Computed values

crystal  symmetry  functional  result
RbLaPbF6  P3, #143  r2SCAN+rVV10  directional harmonic mean hole mass ⟨1/mh*⟩⁻¹ 3.855 m₀
Cd4HgS5  I-4m2, #119  SevenNet-l3i5 (machine-learned potential)  G_Hill 15.23 GPa; Young's modulus (Voigt–Reuss–Hill average) 41.67 GPa; stiffness matrix element C11 77.77 GPa; stiffness matrix element C12 33.86 GPa; stiffness matrix element C13 46.53 GPa; stiffness matrix element C33 64.00 GPa